DFT results

Na2Nb2O3Se3 (R3) / MACE-MPA-0 (machine-learned potential) / wavenumber of the lowest-lying optical phonon at the Brillouin zone centre (negative if imaginary) -67.63 cm^-1
Cu2ZnSnSe4 (copper zinc tin selenide) (I-42m) / MACE-MPA-0 (machine-learned potential) / wavenumber of the lowest-lying optical phonon at the Brillouin zone centre (negative if imaginary) 56.91 cm^-1
OsPAs (Pmn2_1) / DFT (PBE) / wavenumber of the lowest-lying optical phonon at the Brillouin zone centre (negative if imaginary) 135.7 cm^-1
ordered W0.5Mo0.5S0.5Se1.5 (Pmn2_1) / PET-MAD-S 1.6+D3(BJ) (machine-learned potential) / wavenumber of the lowest-lying optical phonon at the Brillouin zone centre (negative if imaginary) 21.49 cm^-1